First-principles data

Task: estimate the r²SCAN+rVV10 result for Sn4BiSb3 [#221].
Answer: bulk modulus 59 GPa

Task: estimate the r2SCAN meta-GGA result for SrPtSn [#62].
Answer: bulk modulus 77 GPa

Task: estimate the r²SCAN+rVV10 result for SrZrAs2 [#194].
Answer: bulk modulus 74 GPa

Task: estimate the r2SCAN meta-GGA result for Y6Al2ON [Fm-3m].
Answer: bulk modulus 91 GPa

Q: What does r2SCAN meta-GGA give for V2Mn3Ga [Cmmm]?
A: The bulk modulus is 96 GPa.

Q: What does r²SCAN+rVV10 give for strontium perrhenate [#164]?
A: The bulk modulus is 28 GPa.

Q: What does r²SCAN+rVV10 give for Mg2TeS [#160]?
A: The bulk modulus is 46 GPa.

Task: estimate the r2SCAN meta-GGA result for Sc6VBi2 [#189].
Answer: bulk modulus 66 GPa

Q: What does r2SCAN meta-GGA give for Nb6SnTe [Pm-3]?
A: The bulk modulus is 177 GPa.

Q: What does r2SCAN meta-GGA give for ThCr2Si2-type BaNi2As2?
A: The bulk modulus is 71 GPa.

Task: estimate the r²SCAN+rVV10 result for C8HCsN4O2 [#2].
Answer: bulk modulus 17 GPa

Q: What does r2SCAN meta-GGA give for NdIrGe [#62]?
A: The bulk modulus is 130 GPa.